Simulation summary

At the RPBE on rescaled rev-vdW-DF2 geometries level, interstitial C in the subsurface of Al-terminated Al3Ta(110) (most stable subsurface site at depths of 2.15 to 5 Å, 1.4 C per nm²) (remark: the same calculation in rev-vdW-DF2 missed its lab check on pure metals) shows a ΔE_abs of C vs. gas-phase CH4 − 2 H2 (negative = exothermic) of 2.68 eV and an E − E(C on surface) of -0.32 eV.